Computed values

DFT (r2SCAN) predicts that the N-H pair (N_O–H_i) in monoclinic HfO2 (O site with Hf coordination number 3 and average bond distance 2.08 Å, supercell moment 1 μB for charge +3, 0 μB for charge +2, metastable atomic arrangement for charge +3) (remark: it has rearranged away from the named sites; one charge is never the lowest (negative U); the pair isn't bound at some charges; one charge would lose its carrier to a band; such barriers missed their lab check, and real ones can be far lower) has a classical electron-capture energy barrier from the crossing of the configuration-coordinate curves, initial charge +3 of 2.40 eV.